According to HSE06-D3(BJ)//r2SCAN+rVV10 with a CCSD(T) cluster correction, the etch step (*O)2SiF2 + HF(g) + NH3(g) → (*O)SiF3 + *OH + NH3(g) (HF breaking the Si-O back bond, with NH3 as the proton's relay) on a-SiO₂ surface at a coverage of 4.1 F nm⁻² (attack on the 1.61 Å bond of the Si with pre-reaction bonds to F (1.56, 1.58 Å) and O (1.60, 1.61 Å), in a cell of 1.45 nm²) (remark: r2SCAN+rVV10 missed its lab check on barriers; a barrierless path may exist; a higher saddle may lie on the way; one patch of a glass that a learned potential made; one site of one small amorphous model; the saddle covers only a later part of the step; the saddle covers only part of the step; the surface is metastable, as it has a lower form) has a reverse barrier (from the adsorbed products) of 0.16 eV.
According to rev-vdW-DF2//r2SCAN+rVV10, the reaction InCl3(g) → InCl2* + Cl* (dissociative adsorption; the two halves go to neighbouring atoms of two dimers in one row) at whichever two nearby dimer atoms give the lowest path (bare Si and bare Si) on clean Si(001)-(2×1) (2.36 nm² slab cell) (remark: r2SCAN+rVV10 missed its lab check on barriers; a barrierless path may exist; a higher saddle may lie on the way; a lower path may exist; a spin crossing wasn't calculated; a state with two lone dangling bonds may have a lower, spin-polarized form; its electronic state is in doubt; other bonds change too; the path was followed in a higher electronic state; the saddle covers only a later part of the step; the saddle may be that of another motion) has a reverse barrier of 0.19 eV.
According to HSE06-D3(BJ)//r2SCAN+rVV10 with a CCSD(T) cluster correction, the reaction SiH2CH3* + H* → SiH2* + CH4(g) (elimination from an adsorbed fragment; the group's CH3 leaves with the other site's H) at two bonded surface atoms (Ge-SiH2CH3 and Ge-H) on otherwise H-covered Si(110) (1.25 nm² cell) (remark: not checked against measurements; the path's product lies well above the lowest) has a reverse barrier (from the adsorbed products) of 0.88 eV.